A Ga atom (bonded to 4 O; 3.58 Å from the defect) at an O vacancy (charge 0; the missing O was bonded to 1 In, 1 Ga and 1 Zn; nearest metals Ga at 1.6 Å, In at 2.4 Å, Zn at 2.5 Å, Zn at 2.8 Å and In at 3.0 Å) in amorphous InGaZnO4 (cooled at 270 K/ps) was studied in HSE06 on r2SCAN geometries (remark: such values missed their lab check; a learned potential made the glass; it may ionize in a larger cell), where its ⁷¹Ga QCC (C_Q) equals 23.2 MHz.